{"compound": "HZO", "space_group": "Pc, monoclinic", "system": "W-for-Hf substitution next to a N-for-O substitution (WHf–NO), polar orthorhombic phase, Hf and Zr in alternate (001) planes, charge 0, spin 1/2, on the O site with 2 Hf and 1 Zr at a mean 2.11 Å, about C1 symmetry, nucleus: Zr with 7 O at 2.04 to 2.28 Å, 3.4 Å from the atom with the most spin", "method": "r2SCAN on HSE06 geometries", "remark": "hardly checked against measurements for such a metal; the isotropic part lacks core polarization; in a test radical the isotropic part was over 25% off the all-electron value", "⁹¹Zr dipolar hyperfine term T (A∥ = a_iso + 2T) [MHz]": -0.72}
{"compound": "ferroelectric orthorhombic hafnia", "system": "Zr-for-Hf substitution (ZrHf), charge -1, spin 1/2, about C1 symmetry, nucleus: Zr with 7 O at 2.10 to 2.29 Å, part of the defect and with the most spin", "method": "HSE06 hybrid DFT", "remark": "hardly checked against measurements for such a metal; the electron may be partly the host's own; the orbital term is left out, and may be large; the isotropic part lacks core polarization", "⁹¹Zr dipolar hyperfine term T (A∥ = a_iso + 2T) [MHz]": -19.0}
{"compound": "α-quartz silica", "system": "Li interstitial next to a Zr-for-Si substitution (Li_{i}–Zr_{Si}), charge 0, spin 1/2, about C2 symmetry, nucleus: Zr with 4 O at 1.95 to 2.08 Å, part of the defect and with the most spin", "method": "PBEsol on HSE06 geometries", "remark": "hardly checked against measurements for such a metal; the orbital term is left out, and may be large; the isotropic part lacks core polarization", "⁹¹Zr dipolar hyperfine term T (A∥ = a_iso + 2T) [MHz]": 13.7}
{"compound": "C-type yttria", "system": "Zr-for-Y substitution next to a Si-for-Y substitution (ZrY–SiY), charge +1, spin 1/2, on the Y site with 6 O at a mean 2.28 Å and the Y site with 6 O at a mean 2.28 Å, about C1 symmetry, nucleus: Zr with 6 O at 2.05 to 2.76 Å, part of the defect and with the most spin", "method": "HSE06 hybrid DFT", "remark": "hardly checked against measurements for such a metal; this charge is never the stable one; the orbital term is left out, and may be large; the isotropic part lacks core polarization", "⁹¹Zr dipolar hyperfine term T (A∥ = a_iso + 2T) [MHz]": -13.0}
{"compound": "m-zirconium dioxide", "system": "Hf-for-Zr substitution next to a Cl-for-O substitution (HfZr–ClO), charge 0, spin 1/2, on the O site with 3 Zr at a mean 2.09 Å, about C1 symmetry, nucleus: Zr with 7 O at 2.03 to 2.32 Å, 4.02 Å from the atom with the most spin", "method": "DD-PBE0 on HSE06 geometries", "remark": "hardly checked against measurements for such a metal; the orbital term is left out, and may be large; the isotropic part lacks core polarization", "⁹¹Zr dipolar hyperfine term T (A∥ = a_iso + 2T) [MHz]": 0.85}
{"compound": "aluminum nitride", "system": "missing N atom next to a Zr-for-Al substitution (VN–ZrAl), charge +1, spin 1/2, about Cs symmetry, nucleus: Zr with 4 N at 2.04 to 2.79 Å, part of the defect and with the most spin", "method": "r2SCAN on HSE06 geometries", "remark": "hardly checked against measurements for such a metal; the orbital term is left out, and may be large; the isotropic part lacks core polarization; in a test radical the isotropic part was over 25% off the all-electron value", "⁹¹Zr dipolar hyperfine term T (A∥ = a_iso + 2T) [MHz]": 15.5}
{"compound": "hexagonal lanthana", "system": "Zr-for-La substitution next to an Al-for-La substitution (ZrLa–AlLa), charge 0, spin 1/2, about Cs symmetry, nucleus: Zr with 5 O at 2.05 to 2.34 Å and 1 Al at 3.12 Å, part of the defect and with the most spin", "method": "r2SCAN on HSE06 geometries", "remark": "hardly checked against measurements for such a metal; this charge is never the stable one; the orbital term is left out, and may be large; the isotropic part lacks core polarization; in a test radical the isotropic part was over 25% off the all-electron value", "⁹¹Zr dipolar hyperfine term T (A∥ = a_iso + 2T) [MHz]": -3.57}